First-principles data

otherwise H-passivated Si(001)-2×1 surface, reaction SiH2Cl2(g) → SiH2Cl* + Cl* (dissociative adsorption; SiH2Cl goes to the C atom and Cl to the Si atom) at the two atoms of one dimer (bare Si and bare C), surface cell area 2.36 nm² | r²SCAN+rVV10 | zero-point vibrational contribution to the activation energy out of the adsorbed precursor state -0.01 eV | ZPE contribution to the saddle-point energy relative to the separated reactants 0.01 eV | ZPE shift of the initial-state adsorption energy (before reaction) 0.02 eV | zero-point correction to ΔE_rxn, from the separated reactants to the product 0.03 eV
otherwise H-passivated Si(001)-2×1 surface, reaction NH3(g) → NH2* + H* (dissociative adsorption) at the two atoms of one dimer (bare Ge and bare Ge), surface cell area 2.36 nm² | r²SCAN+rVV10 | zero-point vibrational contribution to the activation energy out of the adsorbed precursor state -0.20 eV | ZPE contribution to the saddle-point energy relative to the separated reactants -0.08 eV | ZPE shift of the initial-state adsorption energy (before reaction) 0.12 eV | zero-point correction to ΔE_rxn, from the separated reactants to the product -0.04 eV
otherwise Br-passivated Si(001)-2×1 surface, reaction SiH2Cl2(g) → SiH2Cl* + Cl* (dissociative adsorption) at the two atoms of one dimer (bare Si and bare Si), surface cell area 2.36 nm² | r²SCAN+rVV10 | zero-point vibrational contribution to the activation energy out of the adsorbed precursor state -0.02 eV | ZPE contribution to the saddle-point energy relative to the separated reactants 0.00 eV | ZPE shift of the initial-state adsorption energy (before reaction) 0.02 eV | zero-point correction to ΔE_rxn, from the separated reactants to the product 0.04 eV
α-cristobalite SiO2(101) with 4.9 single silanols per nm², etch step (*NH)(*O)2SiF + HF(g) + HF(g) → (*O)2SiF2···*NH2 + HF(g) (HF adding across the Si-N back bond, with a second HF as the proton's relay; NH in place of one of the site's O neighbours), 1.63 nm² cell | r²SCAN+rVV10 | ZPE correction to Ea (from the adsorbed state) 0.01 eV | change in zero-point energy from the separated reactants to the transition state 0.17 eV | zero-point correction to the joint adsorption energy of both molecules before they react 0.16 eV | difference in zero-point vibrational energy between the separated products and the separated reactants 0.16 eV
hydrogen-terminated germanium (111) with one Ge-H bond per top-layer atom, etch step (*Ge)2GeF2 + HF(g) → (*Ge)GeF3 + *GeH (HF breaking the Ge-Ge back bond; once the site has reacted with 1 HF), 1.25 nm² supercell | r²SCAN+rVV10 | barrier ZPE correction (referenced to the adsorbed initial state) -0.15 eV | vibrational zero-point correction to the saddle-point energy relative to the infinitely separated reactants -0.07 eV | zero-point energy term in the adsorption energy of the pre-reaction complex 0.08 eV | zero-point vibrational energy (ZPVE) contribution to the reaction energy from isolated reactants to product 0.01 eV
Ir(111) with 5.9 Cl per nm² on its terrace, etch step *IrCl3 + *Cl → IrCl4(g) (the Ir is an adatom, and takes Cl from the terrace), 1.02 nm² cell | r²SCAN+rVV10 | zero-point vibrational energy correction to the activation barrier -0.01 eV
β-Si3N4(0001) with 6.0 NH2 and 6.0 NH per nm², etch step (*N)SiF3 + PF5(g) → *N(PF4) + SiF4(g) (PF5 breaking the last Si-N back bond; once the site has reacted with 2 HF; the site also has a dative bond), 1.50 nm² cell | r²SCAN+rVV10 (remark: other bonds change too; the reference surface relaxed to a lower form) | ZPE correction to Ea (from the adsorbed state) -0.02 eV | change in zero-point energy from the separated reactants to the transition state 0.00 eV | difference in zero-point vibrational energy between the separated products and the separated reactants -0.02 eV
clean Cu(111) surface, etch step CH3Cl(g) → CH3 (on 3 Cu) + Cl (on 3 Cu) (CH3Cl breaking its C-Cl bond), surface unit cell of 0.88 nm² | r²SCAN+rVV10 | ZPE correction to Ea (from the adsorbed state) -0.11 eV | change in zero-point energy from the separated reactants to the transition state -0.08 eV | zero-point energy change upon adsorption prior to reaction 0.02 eV | change in zero-point energy from the separated reactants to the product -0.07 eV